Simulation summary

We ran DFT (PBEsol) on tetragonal (P42/nmc) ZrO2 co-doped with 6.25 at.% Y and 6.25 at.% Ta (cation basis) (in-plane cell vectors of the polar phase's (001) plane scaled by 0% biaxial strain, own orientation of lowest energy, one special quasi-random Zr28Y2Ta2O64 cell) (remark: not checked against measurements) and found that its mean optical dielectric constant is 5.50.
When charge-compensated Ga-doped tetragonal Hf0.5Zr0.5O2 (P42/nmc) with Ga on 6.25% of cation sites and vacancies on 1.56% of O sites (in-plane cell vectors of the polar phase's (111) plane scaled by -1% biaxial strain, own orientation of lowest energy, one special quasi-random Hf15Zr15Ga2O63 cell) is calculated with DFT (PBEsol) (remark: not checked against measurements; the tetragonal cell is distorted, and is tetragonal only on average), the mean optical dielectric constant is 5.28.
We ran DFT (r2SCAN) on germanium-doped tetragonal Hf0.5Zr0.5O2 (P42/nmc) with 6.25% of cation sites taken by Ge and 3.12% of O sites empty without charge compensation (relaxed lattice parameters and positions (zero stress), one Hf15Zr15Ge2O62 SQS, no configurational averaging) (remark: not checked against measurements; the tetragonal cell is distorted, and is tetragonal only on average; the cell is held, and may deform if free) and found that its mean optical dielectric constant is 4.94.
We ran DFT-LDA on the polar Pca2₁ phase of ZrO2 with 6.25 cat.% Sm and compensating vacancies on 1.56% of O sites (relaxed lattice parameters and positions (zero stress), one Zr30Sm2O63 SQS, no configurational averaging) (remark: not checked against measurements) and found that its mean optical dielectric constant is 5.43.
When t-phase Hf0.5Zr0.5O2 (P42/nmc) doped with 12.5% V (cation-site basis) and 6.25% N (anion-site basis) (relaxed lattice parameters and positions (zero stress), one Hf14Zr14V4O60N4 SQS, no configurational averaging) is calculated with DFT (PBEsol) (remark: not checked against measurements; the tetragonal cell is distorted, and is tetragonal only on average), the mean optical dielectric constant is 5.82.
We ran DFT (PBEsol) on m-phase Hf0.5Zr0.5O2 (P21/c) containing magnesium at 3.12% and tungsten at 3.12% of all cations (relaxed lattice parameters and positions (zero stress), one Hf15Zr15MgWO64 SQS, no configurational averaging) (remark: not checked against measurements) and found that its mean optical dielectric constant is 5.18.
We ran DFT (PBEsol) on monoclinic (P21/c) Hf0.5Zr0.5O2 with Gd on 12.5% of the cation sites, Ti on 6.25% of the cation sites and compensating vacancies on 3.12% of the O sites (stress-free, one quasi-random Hf13Zr13Gd4Ti2O62 cell) (remark: not checked against measurements) and found that its mean optical dielectric constant is 5.08.
When t-Hf0.5Zr0.5O2 (space group P42/nmc) co-doped with 12.5% Gd and 6.25% Ce on cation sites plus 3.12% compensating V_O per O site (relaxed lattice parameters and positions (zero stress), one Hf13Zr13Gd4Ce2O62 SQS, no configurational averaging) is calculated with r²SCAN+rVV10 (remark: not checked against measurements; the tetragonal cell is distorted, and is tetragonal only on average; nearer to cubic than to tetragonal), the mean optical dielectric constant is 4.96.
When polar orthorhombic (Pca21) Hf0.5Zr0.5O2 with Y on 12.5% of the cation sites and Ta on 12.5% of the cation sites (stress-free, one quasi-random Hf12Zr12Y4Ta4O64 cell) is calculated with DFT (PBEsol) (remark: not checked against measurements), the mean optical dielectric constant is 5.33.
We ran DFT-LDA on charge-compensated Y-doped tetragonal HfO2 (P42/nmc) with Y on 12.5% of cation sites and vacancies on 3.12% of O sites (in-plane cell vectors of the polar phase's (111) plane scaled by +2% biaxial strain, own orientation of lowest energy, one special quasi-random Hf28Y4O62 cell) (remark: not checked against measurements; the tetragonal cell is distorted, and is tetragonal only on average) and found that its mean optical dielectric constant is 5.02.
When m-phase ZrO2 (P21/c) containing gallium at 3.12% and tantalum at 3.12% of all cations (relaxed lattice parameters and positions (zero stress), one Zr30GaTaO64 SQS, no configurational averaging) is calculated with r²SCAN+rVV10 (remark: not checked against measurements), the mean optical dielectric constant is 4.90.
We ran DFT (PBEsol) on charge-compensated Dy-doped tetragonal ZrO2 (P42/nmc) with Dy on 18.8% of cation sites and vacancies on 4.69% of O sites (relaxed lattice parameters and positions (zero stress), one Zr26Dy6O61 SQS, no configurational averaging) (remark: not checked against measurements; the tetragonal cell is distorted, and is tetragonal only on average; nearer to cubic than to tetragonal) and found that its mean optical dielectric constant is 5.33.